Calculated properties

- CeCo3B2 (P6/mmm, #191), Ni replacing Co, on 1 of 18 sublattice sites: DFT-HSE06 average DOS within approximately ±0.4 eV of the Fermi level 0.369 states/eV per atom
- GeSnC3 (Imm2): DFT (LDA) average DOS within approximately ±0.4 eV of the Fermi level 0.147 states/eV per atom
- Pt2PdTe3Se3 (P31m, #157): HSE06+D3(BJ) average DOS within approximately ±0.4 eV of the Fermi level 0.245 states/eV per atom, E_mix (ref. Pt2PdTe6 and Pt2PdSe6, both P-31m) 3.695 meV/atom
- Sc4PdZnAl2 (R-3m, #166), neutral Sc-on-Zn antisite defect, 32-atom simulation cell: DFT-PBEsol average DOS within approximately ±0.4 eV of the Fermi level 0.858 states/eV per atom
- ScTiSnN (P-3m1, #164): DFT-HSE06 average DOS within approximately ±0.4 eV of the Fermi level 0.371 states/eV per atom
- La2Ir4AlSn3 (P-4m2), neutral H interstitial, 30-atom cell: DFT-r2SCAN average DOS within approximately ±0.4 eV of the Fermi level 0.535 states/eV per atom
- Pd13Sn2 (P-1), neutral Sn vacancy, 30-atom cell: DFT-HSE06 average DOS within approximately ±0.4 eV of the Fermi level 0.835 states/eV per atom
- Ni6ZnAl8 (R-3), neutral Ni-on-Al antisite (6-fold site), 60-atom cell: HISS average DOS within approximately ±0.4 eV of the Fermi level 0.270 states/eV per atom